DFT results

At the r2SCAN meta-GGA level, ZrN (space group Fm-3m) (in biaxial tension in (110), equal strains in the plane, free along its normal) (remark: past the first instability in r2SCAN) shows a lowest phonon frequency at 10% biaxial strain (small-supercell wavevectors, translational modes excluded, negative if imaginary) of -0.49 THz, a lowest phonon frequency at 12% biaxial strain (small-supercell wavevectors, translational modes excluded, negative if imaginary) of -2.54 THz and a lowest phonon frequency at 20% biaxial strain (small-supercell wavevectors, translational modes excluded, negative if imaginary) of -7.42 THz.